Simulation summary

[DFT-r2SCAN] Ag3 Al4 La2 Zn1 (space group P-4m2): V_zz(La) = 6.22 ×10²¹ V/m², asymmetry parameter η of the La EFG tensor = 0.27, La NQCC (absolute value) = 31.0 MHz, maximum lanthanum nuclear quadrupole resonance (NQR) frequency = 6.60 MHz, V_zz(Zn) = -3.46 ×10²¹ V/m², asymmetry parameter η of the Zn EFG tensor = 0.00
[r²SCAN+U+rVV10] Mo1 O5 V1 (space group P4/n): antiferromagnetic ordering temperature = 17 K, mean-field ordering temperature = 37 K, θ_CW = -26 K, magnon bandwidth = 22 meV, max. magnon speed = 9.1 km s⁻¹, lowest magnon velocity = 0.09 km s⁻¹
[r²SCAN+rVV10] As3 Cd2 Ge2 P1 (space group C2): elastic shear modulus = 32.6 GPa, tensile modulus = 84.2 GPa, Poisson ratio = 0.29, crystallographic density D_x = 5.37 g/cm3, hydrostatic bulk modulus = 66.9 GPa, universal anisotropy factor A_U = 0.72
[DFT-r2SCAN] Nb3 Ta1 Zn8 (space group P3m1): imaginary part of the dielectric constant due to interband transitions at 3 eV = 13, imaginary part of the dielectric constant due to interband transitions at 5 eV = 8.5
[r²SCAN+rVV10] Au3 Te4 Ti1 (space group P-43m): average Bader volume per Au atom = 26.9 Å^3, average Bader volume per Ti atom = 11.6 Å^3, average Bader volume per Te atom = 34.7 Å^3
[r²SCAN+rVV10] Sb1 Sn4 Te7 (space group P-3m1) (remark: metallic, and in good metals electrons carry most of the heat): K/G = 3.43, longitudinal sound velocity = 2.69 km s⁻¹, transverse acoustic velocity = 1.23 km s⁻¹, average speed of sound = 1.39 km s⁻¹, θ_D = 130 K, glass limit of κ_lat = 0.28 W m⁻¹ K⁻¹
[r²SCAN+rVV10] C14H13NO2 (space group P-1): H–O nearest-neighbor distance = 1.01 Å, H–N nearest-neighbor distance = 1.02 Å, C–H nearest-neighbor distance = 1.08 Å, C–O nearest-neighbor distance = 1.25 Å, C–N nearest-neighbor distance = 1.37 Å, distance between nearest carbon atoms = 1.38 Å
[DFT-r2SCAN] Hf3Ti2In3 (space group P63/mcm): Ti NQCC (absolute value) = 18.0 MHz, maximum titanium nuclear quadrupole resonance (NQR) frequency = 3.85 MHz, V_zz(In) = 10.6 ×10²¹ V/m², asymmetry parameter η of the In EFG tensor = 0.20, In NQCC (absolute value) = 198 MHz, maximum indium nuclear quadrupole resonance (NQR) frequency = 33.0 MHz